formula & space group & case & functional & remark & result \\
\hline
monoclinic HfO2 & P21/c & Ni substituting for Hf (NiHf), charge -1, spin 1/2, about C1 symmetry, nucleus: O with 1 Ni at 1.86 Å and 2 Hf at 2.05 to 2.06 Å, 1.86 Å from the atom with the most spin & HSE06 & the ground state is unsure & isotropic ¹⁷O hyperfine coupling a -7.61 MHz; axial ¹⁷O hyperfine coupling b (A∥ = a + 2b) 7.77 MHz; quadrupole coupling eQVzz/h of ¹⁷O -6.41 MHz; field-gradient asymmetry η 0.37; net spin on the atom (in its Voronoi cell) -0.057 electrons; net p spin on the atom (in its PAW sphere) -0.051 electrons \\
alpha-quartz O2Si & - & H–Al defect pair (H_{i}–Al_{Si}), charge -1, spin 1/2, about C1 symmetry, nucleus: O with 1 Si at 1.57 Å and 1 Al at 1.73 Å, 2.42 Å from the atom with the most spin & r²SCAN on HSE06 geometries & this charge is never the stable one; in a test radical the isotropic part was over 25% off the all-electron value & isotropic ¹⁷O hyperfine coupling a -12.9 MHz; axial ¹⁷O hyperfine coupling b (A∥ = a + 2b) -6.23 MHz \\
sapphire (Al2O3) & - & H–vacancy defect pair (H_{i}–V_{O}), charge 0, spin 1/2, about C1 symmetry, nucleus: O with 4 Al at 1.82 to 2.00 Å, 4.52 Å from the atom with the most spin & PBEsol on HSE06 geometries & this charge is never the stable one & isotropic ¹⁷O hyperfine coupling a -42.5 MHz; axial ¹⁷O hyperfine coupling b (A∥ = a + 2b) -4.30 MHz; quadrupole coupling eQVzz/h of ¹⁷O 1.96 MHz; net spin on the atom (in its Voronoi cell) 0.030 electrons \\
rutile O2Ti & P42/mnm & Cu substituting for Ti (CuTi), charge +2, spin 5/2, about C1 symmetry, nucleus: O with 3 Ti at 1.91 to 2.00 Å, 3.51 Å from the atom with the most spin, mean of 2 alike & HSE06 & a lower, rearranged state exists & isotropic ¹⁷O hyperfine coupling a -1.32 MHz; axial ¹⁷O hyperfine coupling b (A∥ = a + 2b) -0.99 MHz; quadrupole coupling eQVzz/h of ¹⁷O 1.86 MHz; field-gradient asymmetry η 0.84; net spin on the atom (in its Voronoi cell) 0.028 electrons; net s spin on the atom (in its PAW sphere) 0.001 electrons \\